- gaseous Ni(PF3)4, name: tetrakis(trifluorophosphine)nickel: binary-encounter-Bethe (BEB) theory on Hartree-Fock orbitals with an ωB97M-V threshold (remark: not checked against measurements; its ionization threshold is unsure; Hartree-Fock's electronic state may differ from DFT's) electron-impact ionization rate constant (Maxwellian EEDF, Te = 2 eV) 2.2e-16 m³/s, electron-impact ionization rate constant (Maxwellian EEDF, Te = 3 eV) 1.6e-15 m³/s, electron-impact ionization rate constant (Maxwellian EEDF, Te = 5 eV) 1.2e-14 m³/s, electron-impact ionization rate constant (Maxwellian EEDF, Te = 10 eV) 8.5e-14 m³/s